Simulation summary

compound  symmetry  system  method  result
ordered Sr0.5Ca2.5Zn2Ga  P3m1  -  DFT-r2SCAN  density of electronic states g(E) within roughly 0.4 eV on either side of the Fermi level 0.565 states/eV per atom; energy relative to the composition-weighted average of Ca3Zn2Ga and Sr3Zn2Ga in their P-3m1 forms 10.55 meV/atom
MnBiVO5  P1  Cu incorporated on the Mn sublattice, 1 in 4  DFT-r2SCAN  calculated E_LUMO − E_HOMO 0.425 eV
Cr3Si-type Mo3Si  -  Ni incorporated on the Mo sublattice, 1 in 24  DFT-PBEsol  density of electronic states g(E) within roughly 0.4 eV on either side of the Fermi level 0.543 states/eV per atom
K4HgP2  R-3m  (11-20) surface, 11.2 Å film  DFT-PBEsol  ionization energy 2.73 eV